Calculated properties

According to r2SCAN, against HSE06's band edges, a Ce-on-Ta substitution in M'-YTaO<sub>4</sub> has a donor level below the CBM of 5.05 eV, an acceptor transition level relative to the valence band maximum of 1.22 eV, a depth of the deepest CTL from the closest band edge of 1.22 eV, a defect-related photoluminescence (PL) peak energy of 3.94 eV and a defect capture barrier E<sub>b</sub> (classical) of 7.48 eV. According to r2SCAN+rVV10, SrSn (space group #63) has a surface energy for the energetically favored orientation and termination of 0.49 J/m2 and a work function ϕ of the energetically favoured termination of the easiest-to-form crystal face of 2.09 eV. At the r²SCAN level, NbNi<sub>2</sub>Ir(001) surface (space group #63) (no spin) shows a specific surface energy of 2.4 J/m2. According to r²SCAN, Mg3Se2S (space group P-3m1) has a mean atomic volume of 20 Å³ per atom.